Computed values

Compound	Symmetry	Theory	Result
Y<sub>2</sub>Ir<sub>4</sub>CuP<sub>3</sub>	P-4m2, #115	r²SCAN	permittivity at 633 nm (ε1) 8.9; permittivity at 633 nm (ε2) 18
Y3Sb2Se	Immm	r2SCAN+rVV10	bulk modulus 71 GPa
ZrRu<sub>4</sub>Al<sub>3</sub>	P4/mmm, #123	r²SCAN	reflectance (450 nm) 44 %; reflectance (550 nm) 35 %; reflectance (633 nm) 34 %; reflectance (650 nm) 35 %
Rb3NaAu2Sb2	Pm	HSE06	calculated least direct gap 1.35 eV; calculated band gap with spin-orbit coupling 1.22 eV; calculated least direct gap with spin-orbit coupling 1.30 eV